PBEsol on HSE06 geometries gives a complex of a manganese-on-gallium substitution and a zinc-on-gallium substitution (MnGa–ZnGa) in GaN (charge -1, spin 2, about Cs symmetry, nucleus: Zn with 4 N at 2.02 to 2.09 Å, part of the defect, 3.11 Å from the atom with the most spin) (remark: the isotropic part lacks core polarization) an a_iso(⁶⁷Zn) of 2.45 MHz and a ⁶⁷Zn anisotropic hyperfine constant b (A∥ = a + 2b) of -0.10 MHz.